First-principles data

crystal & case & theory & maximum PM-phase persistent d-shell moment [μ_B] & maximum instantaneous local moment of a d shell [μ_B] \\
\hline
stannite Cu$_{2}$CdSnS$_{4}$ & Mn-on-Sn substitution (Mn$_{Sn}$), 1 of 4 replaced & PBEsol+DMFT & 4.422 & 4.498 \\